[ωB97X-D3(BJ)] gaseous PCl2(NiPr2)⁻, doublet, anion of: dichloro(diisopropylamino)phosphine: Hirshfeld ligand spin population, NiPr2 = 0.12